{"compound": "clean (001) face of HfO2 in the monoclinic phase", "system": "O atom (bonded to O, and to O of the surface) of intact adsorbed O3, coverage 0.95 per nm²", "method": "r2SCAN ΔSCF on r2SCAN+rVV10 geometries", "remark": "its lab check passed, but had no case like this; the surface is metastable, as it has a lower form; at best metastable, as a reacted form is lower; a bond of the surface opens; less sure, as electrons probably drifted into a level that the hole pulls down", "BE(O 1s) relative to E_vac of the surface prior to adsorption (single-line experimental calibration) [eV]": 540.76, "E_B(O 1s) − E_B(substrate O 1s) [eV]": 4.71, "final-state contribution to the O 1s core-level shift relative to the substrate peak [eV]": 0.55}